When the initial uptake of bis(cyclopentadienyl)dihydridomolybdenum after the inhibitor aniline (100 Pa; a full layer wherever it stays) on bare Mo(110) surface versus an amorphous Si₃N₄ surface with 4.3 NH₂ per nm² and 4.3 NH per nm² (under 10 Pa of precursor) is calculated with transition-state theory on r²SCAN+rVV10 (no better than guessing on published processes) (remark: this method missed its lab check on sticking probabilities; first steps on ideal surfaces, not a film's selectivity; one patch of a glass that a learned potential made; the slab has a lower form; this approach missed its lab check on selectivity; uptake on Mo(110) is rough), the log10 of the uptake rate on Mo(110) over that on Si3N4 (150 °C) is -1.2, the log10 of the uptake rate on Mo(110) over that on Si3N4 (250 °C) is -0.9 and the log10 of the uptake rate on Mo(110) over that on Si3N4 (350 °C) is -0.7.